First-principles data

formula; system; method; remark; result
(001)-oriented Si with an otherwise H-saturated 2×1 surface reconstruction; "reaction CH2CH(CH3)2* → H* + CH2C(CH3)2(g) (β-hydride elimination; the group's β H atom goes to the Si atom that bore the alkyl) at the two atoms of one dimer (Si-CH2CH(CH3)2 and Si-H), calculated in a cell of 2.36 square nanometers"; HSE06-D3(BJ)//r2SCAN+rVV10 with a ωB97M-V cluster correction; not checked against measurements; "activation energy Ea 3.10 eV; activation barrier for the reverse reaction, starting from the adsorbed products 1.81 eV"
hydroxylated α-Al2O3(0001) surface (15.3 bridging OH nm⁻²); reaction O-H* + MoCl5 → O-MoCl4* + HCl (first ligand exchange), cell cross-section 1.37 nm² parallel to the surface; HSE06-D3(BJ)//r2SCAN+rVV10; r2SCAN+rVV10 missed its lab check on barriers; "barrier height with respect to an intermediate 0.53 eV; transition-state energy relative to the separated reactants -1.42 eV; reverse barrier height with respect to an intermediate 0.83 eV; energetic span δE, max(Ej − Ei) with state j after state i, desorption included 0.67 eV"
fluorine-covered α-cristobalite SiO2(101) at 4.9 F atoms/nm²; etch step (*O)3SiF + HF(g) + HF(g) → (*O)2SiF2 + *OH + HF(g) (HF breaking the Si-O back bond, with a second HF as the proton's relay), computational cell spanning 1.63 nm² in the surface plane; r2SCAN+rVV10; this method missed its lab check on barriers; "energy barrier from the adsorbed reactants to the transition state 0.95 eV; transition-state energy relative to the separated reactants 0.20 eV; Ea,rev (from adsorbed products) 0.53 eV"
amorphous Si3N4 surface with 4.3 NH2 nm⁻² and 4.3 NH nm⁻²; "reaction [C2H3O2]* + Mo(NtBu)2(NMe2)2 → NMe2* + [C2H3O2]Mo(NtBu)2(NMe2) (Mo(NtBu)2(NMe2)2 = bis(tert-butylimido)bis(dimethylamido)molybdenum) at a full inhibitor layer of acetic acid (bound by AcOH + NH2* → C2H3O2* + NH3; 4.3 per nm²), cell footprint 1.16 nm²"; rev-vdW-DF2//r2SCAN+rVV10; "not checked against measurements; an unconfirmed saddle; crowded by its periodic images; its edge-sharing tetrahedra may be unusually reactive; one patch of a glass that a learned potential made; other bonds change too; the slab has a lower form"; Ea from the adsorbed state 2.36 eV
clean TiN(100); "reaction MoCl5 → MoCl4* + Cl* at a full inhibitor layer of butylamine (bound by BuNH2 → C4H10N* + ½ H2; 5.6 per nm²), cell footprint 1.78 nm²"; rev-vdW-DF2//r2SCAN+rVV10; "not checked against measurements; from a constrained structure, not a true saddle; the adsorbed precursor is ionized, so this holds only at about one per cell"; Ea from the adsorbed state 0.73 eV
otherwise H-covered Si(001)-2×1; "reaction SiH2CH3* + H* → SiH2* + CH4(g) (elimination from an adsorbed fragment; the group's CH3 leaves with the other site's H) at the two atoms of one dimer (Ge-SiH2CH3 and Ge-H), 2.36 nm² cell"; HSE06-D3(BJ)//r2SCAN+rVV10; not checked against measurements; forward activation energy 2.54 eV
otherwise Cl-covered Ge(001)-2×1; reaction GaCl3(g) → GaCl2* + Cl* (dissociative adsorption) at the two atoms of one dimer (bare Ge and bare Ge), 2.56 nm² cell; r2SCAN+rVV10; "this method missed its lab check on barriers; a higher saddle may lie on the way; a lower path may exist; the saddle covers only a later part of the step"; "activation energy from the start of the reaction path 0.04 eV; transition-state energy relative to the separated reactants -1.65 eV; backward reaction barrier 0.09 eV"
clean (0001) facet of Ru; "reaction NiCp2 → C10H9Ni* + H* (by C-H scission; NiCp2 = bis(cyclopentadienyl)nickel), cell footprint 1.01 nm²"; rev-vdW-DF2//r2SCAN+rVV10; "r2SCAN+rVV10 missed its lab check on barriers; crowded by its periodic images; the adsorbed molecule has a nearly broken bond"; Ea from the adsorbed state 0.22 eV
4H-SiC(000-1), otherwise H-terminated; reaction SiH3Cl(g) → SiH3* + Cl* (dissociative adsorption) at two neighbouring top atoms (bare C and bare C), cell cross-section 0.98 nm² parallel to the surface; r2SCAN+rVV10; "this method missed its lab check on barriers; a spin crossing wasn't calculated; its electronic state is in doubt"; "activation barrier from the adsorbed state 0.56 eV; transition-state energy relative to the separated reactants 0.25 eV; backward reaction barrier 3.00 eV; overall reaction barrier, maximum energy rise from any state to a subsequent state 0.56 eV"
H-covered AlN(000-1); "reaction Mg(C5H5)2(g) + H* → MgC5H5* + C5H6(g) (exchange with a surface group; the molecule's C atom bonds to the surface group's H atom, and the rest of the molecule stays on the surface) at a surface N atom, H on three top atoms in four, 1.00 nm² cell"; HSE06-D3(BJ)//r2SCAN+rVV10; "not checked against measurements; crowded by its periodic images"; "barrier height with respect to an intermediate 1.57 eV; transition-state energy relative to the separated reactants 0.26 eV; reverse barrier height with respect to an intermediate 0.74 eV"